## polar Pca2₁ phase of HfO2 with 6.25 cat.% Sn, (111) film, -2% biaxial strain, Hf30Sn2O64 SQS cell, single domain, axis 1 = long axis, axis 3 ∥ P (fluorite reference)
DFT (r2SCAN) results
remark: not checked against measurements
effective d33 of a film clamped by its substrate, along the film normal: -2.80 pm/V

## boron-doped wurtzite AlN (16.7% of cation sites), (0001)-oriented film at -1% biaxial strain, single Al40B8N48 special quasirandom structure, monodomain
DFT (r2SCAN) results
remark: the same calculation in r2SCAN+rVV10 missed its lab check; functionals disagree widely
effective d33 of a film clamped by its substrate, along the film normal: 1.45 pm/V

## lanthanum-doped wurtzite Al0.67Sc0.33N (8.33% of cation sites), (0001)-oriented film at -1% biaxial strain, single Al28Sc16La4N48 special quasirandom structure, monodomain
DFT (r2SCAN) results
remark: the same calculation in r2SCAN+rVV10 missed its lab check
effective d33 of a film clamped by its substrate, along the film normal: 9.17 pm/V

## wurtzite AlN with Lu on 16.7% of the cation sites, (0001) film at -1% biaxial strain, one quasi-random Al40Lu8N48 cell, single domain
DFT (r2SCAN) results
remark: the same calculation in r2SCAN+rVV10 missed its lab check
effective d33 of a film clamped by its substrate, along the film normal: 4.95 pm/V